- intermetallic Ti2W (space group I4/mmm): PBEsol density of states within about 0.2 eV of the Fermi level 1.690 states/eV per atom, mean Fermi velocity 2.726 10⁵ m/s
- intermetallic BaCa2La (space group P4/mmm): LDA density of states within about 0.2 eV of the Fermi level 1.346 states/eV per atom, mean Fermi velocity 2.095 10⁵ m/s
- intermetallic PdCd2 (space group P-3m1): LDA density of states within about 0.2 eV of the Fermi level 0.368 states/eV per atom, mean Fermi velocity 8.339 10⁵ m/s, shear modulus (Hill average) 20.43 GPa, Young's modulus (Hill average) 57.65 GPa, elastic constant C11 127.0 GPa, elastic constant C12 94.30 GPa
- Zr3N2 (space group R-3c): WC density of states within about 0.2 eV of the Fermi level 0.442 states/eV per atom
- niobium: OFR2 density of states within about 0.2 eV of the Fermi level 1.538 states/eV per atom, mean Fermi velocity 5.548 10⁵ m/s
- intermetallic TiMoCu (space group P4/nmm): AM05 density of states within about 0.2 eV of the Fermi level 0.520 states/eV per atom
- molybdenum iron silicide (MoFe3Si2) (space group P4/mmm), +0.8% axial strain in the [001] direction: vdW-DF-C09 density of states within about 0.2 eV of the Fermi level 0.605 states/eV per atom, energy relative to the unstrained cell 0.761 meV/atom, uniaxial stress, positive in tension 2.433 GPa
- intermetallic Al5Ni (space group P4/mmm): LDA density of states within about 0.2 eV of the Fermi level 0.397 states/eV per atom